First-principles data

1. orthorhombic-I ZrO2, holes: r²SCAN+SOC thermoelectric power at 600 K and a carrier density of 1e+18 cm⁻³ 745 μV/K, thermoelectric power at 600 K and a carrier density of 1e+19 cm⁻³ 547 μV/K, thermoelectric power at 600 K and a carrier density of 1e+20 cm⁻³ 349 μV/K, thermoelectric power at 600 K and a carrier density of 1e+21 cm⁻³ 150 μV/K
2. Au1 P1 Si1 in R3m, no. 160, electrons: HSE06+SOC thermoelectric power at 600 K and a carrier density of 1e+18 cm⁻³ -490 μV/K, thermoelectric power at 600 K and a carrier density of 1e+19 cm⁻³ -298 μV/K, thermoelectric power at 600 K and a carrier density of 1e+20 cm⁻³ -136 μV/K